Computed values

Calculations on an In atom (bonded to 4 O and 1 H; to 4 O without the defect; 2.12 Å from the defect) at interstitial H (charge -1; as H on metal; nearest metals Zn at 1.7 Å, In at 2.1 Å, Zn at 2.9 Å, In at 2.9 Å and Ga at 3.3 Å) in low-density a-InGaZnO4 (ρ = 4.75 g/cm³) with DFT-r2SCAN (remark: such values missed their lab check, which had only other elements; a learned potential made the glass; usually not the lowest form at this charge) yield a C_Q (e²qQ/h) of ¹¹⁵In of -259 MHz and a η (EFG) of 0.73.